Simulation summary

DFT-r2SCAN run on MgTi5N6 [C2/m], single silicon impurity atom finished: enthalpy of solution of Si substituting for N = 4.82 eV, N-site substitutional solution enthalpy of Si at solute saturation = 5.32 eV, relaxation volume of Si on the N site = 13.4 Å³
DFT-r2SCAN run on Ti3GeN2 [P63/mmc], single silicon impurity atom finished: enthalpy of solution of Si substituting for N = 3.43 eV, N-site substitutional solution enthalpy of Si at solute saturation = 3.63 eV, relaxation volume of Si on the N site = 14.6 Å³
DFT-r2SCAN run on Hf2BN [Cmcm], dilute Si solute finished: enthalpy of solution of Si substituting for N = 1.06 eV, N-site substitutional solution enthalpy of Si at solute saturation = 3.03 eV, relaxation volume of Si on the N site = 15.4 Å³
DFT-r2SCAN run on TaN [P-62m], dilute Si solute finished: enthalpy of solution of Si substituting for N = 4.28 eV, N-site substitutional solution enthalpy of Si at solute saturation = 5.14 eV, relaxation volume of Si on the N site = 13.0 Å³